First-principles data

* In-doped zinc-blende Al0.67Sc0.33N (12.5% of cations replaced), stress-free, Al26Sc16In6N48 SQS supercell, one configuration: HSE06 on r2SCAN+rVV10 geometries (remark: this method missed its lab check) computed band-gap energy (counting any defect levels) 3.93 eV
* bare TiN(100), C atom (bonded to 2 H, C and Ru; one of 2 alike) of intact adsorbed tricarbonyl(2,3-dimethylbutadiene)ruthenium, coverage 0.86 per nm²: r2SCAN on r2SCAN+rVV10 geometries (remark: the hole is probably overscreened in this small cell; a charge-transfer final state, so the main line may lie higher) Bader atomic charge q(C) in the core-hole final state, hole charge counted -1.21 e, Bader electrons gained by the adsorbate upon core-hole creation (overestimates the charge transfer) 0.80
* Sn_Hf in free-standing monolayer 1T-HfSe2: HSE06 (remark: a lower bound, as the guest's own compounds aren't counted; not checked against measurements) formation energy of the neutral defect (Hf-rich, Sn from α-Sn) 3.88 eV, formation energy of the neutral defect (Se-rich, Sn from α-Sn) -0.77 eV
* amorphous InGaZnO4, Ga atom (bonded to 4 O; 3.70 Å from the defect) at interstitial H (charge -1; as H on metal; nearest metals Zn at 1.7 Å, Zn at 1.7 Å, Ga at 2.8 Å, Zn at 3.4 Å and Ga at 3.5 Å): HSE06 on r2SCAN geometries (remark: such values missed their lab check; a learned potential made the glass; usually not the lowest form at this charge; includes a lasting rearrangement of the glass) C_Q(⁷¹Ga) 20.4 MHz
* bare (110) face of molybdenum, reaction MoO2Cl2 → MoO2Cl* + Cl* at a full inhibitor layer of 2,2,6,6-tetramethyl-3,5-heptanedione (enol) (bound by Hthd → C11H19O2* + ½ H2; 1.3 per nm²), surface cell area 1.54 nm², p = 10 Pa: transition-state theory on rev-vdW-DF2//r2SCAN+rVV10 (remark: not checked against measurements; an upper limit; with estimated vibrations) decadic logarithm of the reaction probability per incident molecule at 400 °C 0.0
* an adatom of In on free-standing monolayer 1T-HfS2: r2SCAN+rVV10 (remark: the carrier is lower when delocalised; such values missed their lab check) (+/2+) level relative to the valence band maximum -0.71 eV, (+/2+) level's depth below the conduction band minimum 2.33 eV, (+2/+1) charge transition level relative to the vacuum level -7.42 eV
* Ga substituting for Al near the a-Al2O3/a-InGaZnO4 interface, within a-Al2O3, 5.1 Å beyond interface 1, first shell of 5 O: TASK (remark: one site in one model; shallow levels aren't counted) stable defect charge from VBM to CBM of amorphous InGaZnO4 0.00 e
* SiO2 (amorphous, densified), reaction Si-O + H2O → Si-OH + H-O of one molecule with one Si-O bond, attack on Si bonded to 4 O, cleaving one typical 1.62 Å bond to O that bridges 2 Si at 137°: r2SCAN+rVV10 (remark: barely checked against measurements; the glass is a bond-switching model; other bonds change too; probably about 0.2 eV too low, to judge by coupled cluster on molecules; includes the molecule's move from another atom, where it may react more easily; the attacked bond doesn't fully break) reaction barrier measured from the molecule's most stable state beside the bond 1.99 eV
* gaseous ScH, name: scandium monohydride: ωB97X-D3(BJ) (remark: a ground state's spin is unsure) charge on the Sc atom from Hirshfeld population analysis (HPA) 0.23 e, charge on the H atom from Hirshfeld population analysis (HPA) -0.23 e
* adsorbate-free Cu (111) facet, C atom (bonded to H, 2 C and Co; one of 5 alike) of intact adsorbed CoCp(CO)2, at a coverage of 1.14/nm²: r2SCAN ΔSCF on r2SCAN+rVV10 geometries (remark: its lab check passed, but had no case like this) binding energy of the C 1s photoemission line (zero at the Fermi level, calibrated using one measured line) 284.45 eV
* the reaction NbI5(g) + 13/4 Si3H8(g) → NbSi2(s) + 5/2 SiH2I2(g) + 21/4 SiH4(g): ωB97M-V with measured sublimation enthalpies and rev-vdW-DF2's formation energy of the solid (remark: this method missed its lab check) ΔHr at 298 K -4.58 eV
* one Pb atom on freestanding single-layer h-BN with an isolated B monovacancy: RPBE on r2SCAN+rVV10 geometries (remark: not checked against measurements; leaving the opening costs more) through-sheet diffusion barrier from where the atom lands 4.47 eV
* gas-phase dissociation SeH(SiMe3)⁺ → Se(SiMe3) + H⁺: ωB97M-V//ωB97X-D3(BJ) (remark: not checked against measurements) D(0 K) 8.22 eV
* the reaction CH2NCCH* → CHCNCH* + H* on Al/Co-terminated CoAl(110): optB88-vdW//rev-vdW-DF2 (remark: the same calculation in rev-vdW-DF2 missed its lab check) transition-state energy relative to the adsorbed reactant 0.43 eV, ETS − E(gas-phase reactant) -2.78 eV
* gas-phase oxidative addition of CH4 to RhCl(PF3) to form RhH(CH3)Cl(PF3): PBE0-D3(BJ)//ωB97X-D3(BJ) (remark: the same calculation in ωB97M-V missed its lab check on transition metals' reaction enthalpies) ΔH_rxn at 298 K -55.2 kJ mol⁻¹
* Mo(110) (bare) against a-Si3N4 terminated by NH2 at 4.3 per nm² and NH at 4.3 per nm², initial uptake of Mo(CO)6 after the inhibitor trimethylamine (100 Pa; a layer with a one-molecule gap in each cell wherever it stays), gas-phase precursor at a pressure of 10 Pa: transition-state theory on r2SCAN+rVV10 (no better than guessing on published processes) (remark: this method missed its lab check on sticking probabilities; first steps on ideal surfaces, not a film's selectivity; one patch of a glass that a learned potential made; the slab has a lower form; this approach missed its lab check on selectivity; uptake on Mo(110) is rough) base-10 logarithm of the uptake rate on Mo(110) relative to Si3N4 at 150 °C 11.8, base-10 logarithm of the uptake rate on Mo(110) relative to Si3N4 at 250 °C 10.3, base-10 logarithm of the uptake rate on Mo(110) relative to Si3N4 at 350 °C 9.3